First-principles data

Compound	Space group	Case	Method	Remark	Result
cubic YMnNi4	F-43m, No. 216	Zr substituting for Y (ZrY), 1 in every 4 substituted	GGA-PBEsol	-	density of states within about 0.4 eV of the Fermi energy 0.845 states/eV per atom; degree of spin polarisation around E_F -32.32 %; total spin magnetic moment of the cell 20.73 Bohr magnetons; largest single-site spin moment (m_max) 3.767 Bohr magnetons
B2 IrAl	Pm-3m	-	r2SCAN-L	doubtful: the average over energy may be far from the value at the Fermi level itself, and can even change the other way	density of states within about 0.4 eV of the Fermi energy 0.369 states/eV per atom
Cr3Si-type Nb3Pt	-	Zr substituting for Pt (ZrPt), 1 in every 8 substituted	r²SCAN	-	density of states within about 0.4 eV of the Fermi energy 0.965 states/eV per atom
tetragonal Pd2Au2Al	I4/mmm, No. 139	In substituting for Al (InAl), 1 in every 5 substituted	GGA-PBEsol	-	density of states within about 0.4 eV of the Fermi energy 0.312 states/eV per atom
trigonal Hf2Se3	P-31c, No. 163	neutral Hf vacancy defect (VHf) (site 2 of 3), 40-site supercell	vdW-DF2	-	density of states within about 0.4 eV of the Fermi energy 0.485 states/eV per atom
Sr2Al3Sn	R-3m	Ca substituting for Sr, 1 in 8	AM05	-	density of states within about 0.4 eV of the Fermi energy 0.428 states/eV per atom
Y4CS3	I4/mmm	-	HSE06	-	density of states within about 0.4 eV of the Fermi energy 0.255 states/eV per atom
rhombohedral Hf2PSe2	R-3m, No. 166	-	HSEsol	-	density of states within about 0.4 eV of the Fermi energy 0.247 states/eV per atom
orthorhombic Zr8Zn7Cu	Cmmm, No. 65	middle impurity pair	HISS	-	density of states within about 0.4 eV of the Fermi energy 0.442 states/eV per atom
Ru2Al3	I4/mmm	-	GGA-PBEsol	-	density of states within about 0.4 eV of the Fermi energy 0.344 states/eV per atom
trigonal Pt3SeTe5	P31m, No. 157	neutral Te vacancy defect (VTe) (site 2 of 2), 27-site supercell	WC	-	density of states within about 0.4 eV of the Fermi energy 0.411 states/eV per atom
Ag2AlTe3	Cc	-	r2SCAN+SOC	-	density of states within about 0.4 eV of the Fermi energy 0.465 states/eV per atom
tetragonal MnAu2Ag	I-4m2, No. 119	Pd substituting for Ag (PdAg), 1 in every 9 substituted	LDA	-	density of states within about 0.4 eV of the Fermi energy 0.431 states/eV per atom; degree of spin polarisation around E_F -32.85 %; total spin magnetic moment of the cell 38.21 Bohr magnetons; largest single-site spin moment (m_max) 4.121 Bohr magnetons
L21 TiPd2Al	-	Sc substituting for Ti (ScTi), 1 in every 8 substituted	r²SCAN	-	density of states within about 0.4 eV of the Fermi energy 0.657 states/eV per atom
Ti3CoS6	R-3	-	GFN1-xTB (tight binding)	doubtful: it relaxed to a cell whose proportions differ from the given one's by over 8%	density of states within about 0.4 eV of the Fermi energy 1.800 states/eV per atom
tetragonal Ba2Ag4SnGe3	P-4m2, No. 115	neutral Sn vacancy defect (VSn), 40-site supercell	rVV10	-	density of states within about 0.4 eV of the Fermi energy 0.523 states/eV per atom